DFT results

orthorhombic hafnium oxide HfO$_{2}$ (space group Pca2$_{1}$, no. 29), Ta$_\text{Hf}$–H$_\text{i}$, defect charge -3, electron spin 1/2, point symmetry ~C1 by PBEsol on HSE06 geometries (remark: the electron may be partly the host's own) -> net spin on all the H atoms 0.07 electrons, net spin on all the Hf atoms 0.13 electrons, net spin on all the O atoms 0.26 electrons, net spin on all the Ta atoms 0.54 electrons
cubic Y$_{2}$O$_{3}$ (space group Ia$\bar{3}$, no. 206), Hf$_\text{Y}$–H$_\text{i}$, charge state +1, total spin 1/2, Y site with CN = 6 (avg. Y–O 2.28 Å), point group ≈ C1 by PBEsol on HSE06 geometries (remark: this charge is never the stable one) -> net spin on all the H atoms 0.52 electrons, net spin on all the Hf atoms 0.00 electrons, net spin on all the O atoms 0.46 electrons, net spin on all the Y atoms 0.02 electrons